Computed values

1. Mo2V2Se7Te [Cm], Cr substituting for V (next to 4 Se and 2 Te), 1 in 4: r2SCAN+rVV10 density of states within about 0.4 eV of the Fermi level 0.196 states/eV per atom, spin polarisation near the Fermi level 45.29 %, net spin moment of the cell 5.003 μB, largest spin moment on one atom 2.636 μB
2. Mg2YPd4Zn [R-3m]: LAK density of states within about 0.4 eV of the Fermi level 0.404 states/eV per atom
3. Ir6Zr2HfSc3 [Cmmm, no. 65]: M11-L density of states within about 0.4 eV of the Fermi level 0.479 states/eV per atom
4. NbCo2Sn [Pmma], neutral Nb vacancy (14-fold site), 32-atom cell: DFT-LDA density of states within about 0.4 eV of the Fermi level 0.916 states/eV per atom, spin polarisation near the Fermi level -8.09 %, net spin moment of the cell 7.086 μB, largest spin moment on one atom 0.759 μB
5. Pd6FeY [P4/mmm, no. 123], La dopant on an Y site (LaY), substitution level 1/4: DFT (PBEsol) density of states within about 0.4 eV of the Fermi level 0.739 states/eV per atom, spin polarisation near the Fermi level -14.66 %, net spin moment of the cell 16.98 μB, largest spin moment on one atom 3.387 μB
6. Pd2MgAs [Pnma, no. 62]: DFT (PBEsol) density of states within about 0.4 eV of the Fermi level 0.327 states/eV per atom, shear modulus (Hill average) 37.91 GPa, Young's modulus (Hill average) 102.9 GPa, Poisson's ratio (Hill average) 0.357, longitudinal speed of sound in a polycrystal 4.637 km/s, transverse speed of sound in a polycrystal 2.187 km/s
7. Ti3Bi [Pm-3n]: SG4 density of states within about 0.4 eV of the Fermi level 1.523 states/eV per atom
8. Zr3Hf2Sb3 [P63/mcm, no. 193]: r2SCAN+D3(BJ)-ATM density of states within about 0.4 eV of the Fermi level 0.785 states/eV per atom